Simulation summary

At the r2SCANh level, CdGeI₄ (C2/m, monoclinic) (at a pressure of 8 GPa) shows a computed electronic band gap of 2.20 eV.